First-principles data

## hafnium dioxide in Pca2₁, orthorhombic
PBE results
relative energy vs. the P21/c polymorph: 26.41 meV atom⁻¹